Simulation summary

Compound & Symmetry & Case & Method & Remark & Result \\
\hline
La$_{2}$Fe$_{3}$ & P$\bar{3}$m1 & (10$\bar{1}$0) surface plane, 3.5 Å slab & PBEsol & - & density of electronic states g(E) within roughly 0.2 eV on either side of the Fermi level 0.658 states/eV per atom; near-E$_{F}$ spin polarization -24.60 %; maximum spin magnetic moment on a single atom 2.251 μB \\
MgCdSTe & I212121 & - & DD-r2SCANH & - & theoretical width of the largest electronic gap close to E$_{F}$ 2.667 eV; theoretical occupied-unoccupied gap 2.667 eV \\
NiWO4 & P2/c & Ti substituting for W, 1 in 4 & PBEsol & not the ground state & net spin magnetization integrated over the cell 6 μB; maximum spin magnetic moment on a single atom 1.315 μB \\
HfOsAs & P$\bar{6}$2m & (10$\bar{1}$0) surface plane, 16.9 Å slab & PBEsol & - & work function Φ 3.9 eV \\